DFT results

With PBEsol, we obtain for a (0001) film of Co$_{3}$Ta (ca. 10 Å thick, outermost cobalt exchanged for silver) a calculated VBM–CBM gap of 0.00 eV.
With r2SCAN, we obtain for trigonal ordered Cd$_{0.5}$Hg$_{0.5}$Se$_{0.5}$Te$_{0.5}$(11$\bar{2}$0) surface (P3m1, trigonal) (d$_{slab}$ = 4.5 Å) an ionization energy of 5.70 eV.
Calculations on the neutral C self-interstitial in rhombohedral ordered Sn$_{0.25}$Si$_{0.75}$C (R3m, rhombohedral) (periodic cell with 32 atoms) with PBE (remark: doubtful: the moment doesn't fit the electron count, so bands are partly filled on this k-mesh) yield a net spin magnetisation per cell of 0.767 μ_B and a maximum local spin moment of 0.240 μ_B.
Calculations on trigonal ordered Mg$_{0.5}$Zn$_{0.5}$S$_{0.5}$Se$_{0.5}$(11$\bar{2}$0) surface (P3m1, trigonal) (d$_{slab}$ = 10.0 Å) with WC yield an ionization energy of 6.04 eV.
With PW91, we obtain for Al2GaP2As (P3m1) (remark: doubtful: it includes the strain energy of another functional's geometry) a formation energy of -0.55 eV atom⁻¹.
Calculations on a neutral vacant S site in a sheet of ZrS$_{2}$ (periodic cell with 36 atoms) with PBEsol (remark: doubtful) yield a net spin magnetisation per cell of 0.470 μ_B and a maximum local spin moment of 0.026 μ_B.
Calculations on a neutral vacant vanadium site in monoclinic VTiSi$_{4}$ (P2/c, monoclinic) (24-atom supercell, elemental reference states) with PET-OMat-S (machine-learned potential) yield a ΔE$_{f}$ of 3.48 eV.
With PBEsol, we obtain for monoclinic GeHfO$_{4}$(010) surface (P2$_{1}$/m, monoclinic) (d$_{slab}$ = 7.8 Å) an ionization energy of 7.36 eV.
With LDA, we obtain for a neutral Mo vacancy in WMoS2Se2 (P-6m2) (24-atom cell) (remark: doubtful: the moment doesn't fit the electron count, so bands are partly filled on this k-mesh) a net spin magnetisation per cell of 1.462 μ_B and a maximum local spin moment of 0.231 μ_B.
Calculations on a neutral Si antisite on the Ni site in cubic NiSi$_{2}$ (Fm$\bar{3}$m, cubic) (supercell size: 24 atoms, chemical potential limit: Ni-rich) with MACE-MPA-0 (machine-learned potential) yield a ΔE$_{f}$ of 3.47 eV.
Calculations on t-ZrO$_{2}$(100) surface (d$_{slab}$ = 7.1 Å) with LDA yield a mean nearest-neighbour distance of 2.005 Å, a slab thickness between the outermost nuclei of 5.643 Å and a shortest interatomic distance of 1.987 Å.
With r2SCAN, we obtain for the (100) surface of CaZnBiF (P4/nmm) (6.3 Å film) (remark: doubtful) a work function Φ of 2.80 eV.